Simulation summary

rhombohedral TiW2Mo4Al intermetallic (space group R-3m) by r2SCAN → density of states within about 0.4 eV of the Fermi level 0.765 states/eV per atom
Y5Ir2Ga (space group Fmmm), Hg substituting for Ga, 1 in 4 by r2SCAN → density of states within about 0.4 eV of the Fermi level 0.866 states/eV per atom
trigonal titanium tin tantalum selenide TiSnTaSe6 (space group P3m1), I_Se (site 6 of 6), 1 in 24 by HISS → density of states within about 0.4 eV of the Fermi level 0.172 states/eV per atom
monoclinic zirconium nickel silicide Zr3NiSi3 (space group C2/m), Ge_Si (next to 1 Ni, 1 Si and 7 Zr), 16.7% Ge by r2SCAN → density of states within about 0.4 eV of the Fermi level 0.468 states/eV per atom
cubic nickel zinc arsenide NiZnAs (space group F-43m), Ni_As^0, 24-atom cell by BLYP → density of states within about 0.4 eV of the Fermi level 0.525 states/eV per atom
tetragonal platinum aluminum oxide PtAlO4 (space group I41md), V_Al^0, 24-atom cell by HSE03+SOC → density of states within about 0.4 eV of the Fermi level 0.297 states/eV per atom
tetragonal strontium gold aluminum germanide Sr2Au4Al3Ge (space group P-4m2), As_Ge, 1 in 4 by r2SCAN → density of states within about 0.4 eV of the Fermi level 0.400 states/eV per atom
Ag2Cr3TaS8 (space group R-3m), neutral Ag vacancy, 28-atom cell by PBEsol → density of states within about 0.4 eV of the Fermi level 0.347 states/eV per atom, spin polarisation near the Fermi level 70.05 %, net spin moment of the cell 17.03 μB, largest spin moment on one atom 2.689 μB
orthorhombic La2Ru2Cd intermetallic (space group Immm) by PBEsol → density of states within about 0.4 eV of the Fermi level 0.835 states/eV per atom
Ba2YZrO6 (space group C2/m), neutral Zr-on-Ba antisite, 30-atom cell by r2SCAN → density of states within about 0.4 eV of the Fermi level 0.578 states/eV per atom
Cu3Au-type Ni3Sn by SCAN → density of states within about 0.4 eV of the Fermi level 0.774 states/eV per atom
orthorhombic hafnium aluminum nitride Hf3AlN (space group Cmcm), Ag_Hf (14-fold site), 1 in 18 by r2SCAN+rVV10 → density of states within about 0.4 eV of the Fermi level 0.479 states/eV per atom
trigonal tantalum niobium carbide TaNbC (space group P3m1), V_C^0, 27-atom cell by optPBE-vdW → density of states within about 0.4 eV of the Fermi level 0.497 states/eV per atom
Y3AuZn2 (space group P-3m1), Ag substituting for Au, 1 in 6 by r2SCAN+rVV10 → density of states within about 0.4 eV of the Fermi level 0.671 states/eV per atom
Ga4AlAsSb4 (space group R3m), Pb substituting for Al, 1 in 4 by r2SCAN → density of states within about 0.4 eV of the Fermi level 0.097 states/eV per atom
cubic Ti3Sn intermetallic (space group Pm-3m), Sn-site vanadium, 1 in 8 by LAK → density of states within about 0.4 eV of the Fermi level 1.209 states/eV per atom
ZrPt5Sb (space group P4/mmm) by r2SCAN+SOC → density of states within about 0.4 eV of the Fermi level 0.429 states/eV per atom
rhombohedral copper cobalt nickel sulfide CuCo3Ni2S8 (space group R3m) by r2SCAN+rVV10 → density of states within about 0.4 eV of the Fermi level 0.454 states/eV per atom
cubic CrPt7 intermetallic (space group Fm-3m) by r2SCAN → density of states within about 0.4 eV of the Fermi level 1.233 states/eV per atom, spin polarisation near the Fermi level 23.70 %, largest spin moment on one atom 3.455 μB
tetragonal barium niobium oxide Ba2Nb5O9 (space group P4/mmm), Hf_Ba, 1 in 4 by mBEEF → density of states within about 0.4 eV of the Fermi level 0.256 states/eV per atom
hexagonal Ti4InC2P (space group P-6m2), Sc_Ti (site 2 of 2), 1 in 16 by HSE06 → density of states within about 0.4 eV of the Fermi level 0.367 states/eV per atom
tetragonal yttrium platinum arsenide YPt5As (space group P4/mmm), P_As, 1 in 4 by optPBE-vdW → density of states within about 0.4 eV of the Fermi level 0.291 states/eV per atom
hexagonal CaNi2Ga intermetallic (space group P63/mmc) by SCAN+rVV10 → density of states within about 0.4 eV of the Fermi level 0.593 states/eV per atom
monoclinic iridium indium oxide IrInO4 (space group P21/c), Cl_O (next to 2 In and 1 Ir), 1 in 16 by HSE06 → density of states within about 0.4 eV of the Fermi level 0.160 states/eV per atom
tetragonal Ta3In intermetallic (space group P4/mmm) by PBEsol → density of states within about 0.4 eV of the Fermi level 0.576 states/eV per atom, shear modulus (Hill average) 81.67 GPa, Young's modulus (Hill average) 211.2 GPa, elastic constant C11 259.5 GPa, elastic constant C12 149.5 GPa, elastic constant C13 125.7 GPa
monoclinic La6P5S (space group C2/m) by SOGGA → density of states within about 0.4 eV of the Fermi level 0.211 states/eV per atom
LiBa2RuO6 (space group R-3m) by PBEsol → density of states within about 0.4 eV of the Fermi level 0.490 states/eV per atom, spin polarisation near the Fermi level 26.26 %, largest spin moment on one atom 0.471 μB
NbPt5Pd2 (space group I4/mmm), neutral Pt vacancy (next to 4 Nb and 8 Pt), 32-atom cell by PBEsol → density of states within about 0.4 eV of the Fermi level 0.782 states/eV per atom
tetragonal palladium indium bismuth telluride Pd7InBi2Te2 (space group I4/mmm) by r2SCAN → density of states within about 0.4 eV of the Fermi level 0.393 states/eV per atom
CrMnPd6 (space group P4/mmm), Sb substituting for Cr, 1 in 4 by PBEsol → density of states within about 0.4 eV of the Fermi level 1.055 states/eV per atom, spin polarisation near the Fermi level 34.19 %, net spin moment of the cell 24.95 μB, largest spin moment on one atom 3.910 μB
tetragonal Ta2WAl intermetallic (space group P4/mmm), Zn_Al, 1 in 8 by PBEsol → density of states within about 0.4 eV of the Fermi level 0.577 states/eV per atom
monoclinic zirconium titanium tantalum nitride ZrTi2TaN4 (space group P2/m), Sn_Zr, 1 in 4 by HSE06 → density of states within about 0.4 eV of the Fermi level 0.331 states/eV per atom